compound & space group & method & result \\
\hline
BaEr2Si3O10 & P2_1/m & r²SCAN & optical permittivity ε_opt 3.05; lowest Γ-point optical vibrational wavenumber 59 cm⁻¹; highest zone-centre phonon wavenumber with the longitudinal-optical (LO) correction 1089 cm⁻¹; average frequency ω_avg of the polar lattice vibrations 128 cm⁻¹ \\
Ba2CoTeO6 & Fm-3m & a learned potential, Reuss's bound at 300 K, on a structure that the potential relaxed and DFT didn't & MLFF Reuss bound on the bulk modulus at room temperature 133.3 GPa \\